Task: estimate the vdW-DF2 result for Pb substituting for Mg (site 3 of 3) in Mg5Hf3 (P4/mmm) (1 in 20).
Answer: density of states within about 0.4 eV of the Fermi energy 0.725 states/eV per atom

Q: What does SevenNet-0 (machine-learned potential) give for W5Al (C2/m)?
A: The bulk modulus B0 is 288 GPa.